Computed values

Calculations on NiCu3 (space group Pm-3m, No. 221) with r2SCAN yield a density of 9.30 g/cm³, an energy above competing phases of 32 meV/atom, a cohesive energy of 4.05 eV/atom and a states at Fermi level of 0.47 per eV per atom.

With r2SCAN, we obtain for RbAlTi3O8 (space group Amm2, No. 38) an energy of formation of -3.2 eV per atom.

With r2SCAN, we obtain for C15 LuCo2 a net moment of 0.7 μB per atom.

With PBE, we obtain for LaMgPd (space group P-62m) a density of 6.15 g/cm³, an energy above competing phases of -17 meV/atom, a cohesive energy of 3.81 eV/atom and a states at Fermi level of 0.78 per eV per atom.

Calculations on TbCo4B4 (space group P42/nmc, No. 137) with PBE yield a shear modulus of 105 GPa and a Young's modulus of 274 GPa.

Calculations on TbPt2Zn (space group P63/mmc, No. 194) with PBE yield an energy of formation of -1.0 eV per atom.

Calculations on GdMg6 (space group R-3m, No. 166) with PBE yield an energy of formation of 0.0 eV per atom.

Calculations on Cs2Tl(BF4)3 (space group P-4m2, No. 115) with PBE yield a density of 3.66 g/cm³, an energy above competing phases of 11 meV/atom and a cohesive energy of 4.90 eV/atom.

Calculations on MgCdW3N6 (space group R3) with PBE yield an energy of formation of -0.3 eV per atom.

Calculations on RbAuI2 (space group I4/mcm, No. 140) with HSE06 yield a calculated least direct gap of 4.12 eV.

Calculations on CaCo(TeO3)2 (space group P21/c, No. 14) with PBE+U yield a largest atomic moment of 2.58 μB, a magnetisation of 0.00 T and a lead of parallel spins over the best other order of -15 meV per magnetic atom.

With PBE, we obtain for μ-Nb6Co7 (space group R-3m) a volume of 14 Å³ per atom.

Calculations on AgNi3O2F6 (space group P-3m1) with r2SCAN yield a volume of 13 Å³ per atom.

Calculations on ReTcTe4 (space group P-1, No. 2) with r2SCAN+rVV10 yield a density of 8.57 g/cm³ and a cohesive energy of 4.32 eV/atom.

Calculations on K2InCl3 (space group Cmmm, No. 65) with r2SCAN+rVV10 yield a calculated band gap of 3.5 eV.

Calculations on LiMgMn2S4 (space group I-4, No. 82) with r2SCAN (remark: the magnetic order is undecided) yield a net moment of 1.1 μB per atom.